First-principles data

We ran DFT-r2SCAN on MgTi2Ta2N6 [C2] and found that its width of the transparency window above the lowest plasmon is 0.00 eV, its width of the photon-energy interval showing hyperbolic behaviour is 0.00 eV, its CIELAB chroma C*ab is 11, its CIE 1976 lightness (L*) is 58, its redness (a*) is -7 and its b* is -9.
When CdAs2 [Aea2] (temperature: 300, bands: hse06, doping: 20) is calculated with r²SCAN's bands fitted to HSE06's (with spin-orbit coupling), the Eg used (HSE06+SOC, < 0 for band overlap) is 1.52 eV.
We ran r²SCAN+D4 on As2 Ga4 O11 [P1] and found that its cell volume per atom is 13.6 Å^3/atom.
We ran r²SCAN+U on Co1 Cs1 Ge2 O6 [P-31m] and found that its bulk modulus B is 77 GPa.
When the lutetium chromium thorium oxide Lu₂CrThO₈ [P-42m] (temperature: 300) is calculated with DFT-r2SCAN, the phonon thermal conductivity along the c axis at room temperature from r2SCAN Boltzmann transport calculations is 2.56 W/m-K.
We ran DFT-r2SCAN on ZrIr intermetallic [Cmcm] and found that its shear modulus G is 70 GPa and its E is 188 GPa.
When TiNb₃ intermetallic [R-3m] is calculated with DFT-r2SCAN (remark: the magnetic order is undecided), the maximum local magnetic moment is 0.52 μB, the magnetisation μ0M is 0.00 T, the absolute DOS spin polarization at EF is 0.00 % and the E(lowest non-FM order) − E(FM) is -2.6 meV per magnetic atom.
We ran DFT-HSE06 on the lutetium tin oxide Lu₂Sn₂O₇ [Fd-3m] and found that its calculated direct band gap is 4.46 eV, its calculated electronic band gap Eg with SOC included is 4.44 eV, its ρ_calc is 8.50 g cm⁻³ and its formation energy ΔEcp relative to the most competing phases is -21 meV/atom.
We ran DFT-r2SCAN on F4 Mg15 N1 O14 Ti2 [Pm] and found that its ρ_calc is 3.66 g cm⁻³, its formation energy ΔEcp relative to the most competing phases is 21 meV/atom, its atomisation energy per atom is 5.34 eV per atom and its density of states at the Fermi energy is 0.04 per eV per atom.
We ran r²SCAN, from the optical spectrum on the praseodymium scandium sulfide Pr₂Sc₃S₆ [C2/m] and found that its plasma frequency ωp of the free electrons is 4.19 eV.
We ran DFT-r2SCAN on B1 O3 Tb1 [R-3c] (remark: 4f moments left out) and found that its magnetic moment is 0.00 μB/atom.
We ran r²SCAN+rVV10 on the (221) face of lithium copper aluminum germanide Li₇Cu₃AlGe₄ [P-43m] and found that its surface energy γ is 1.08 J m⁻².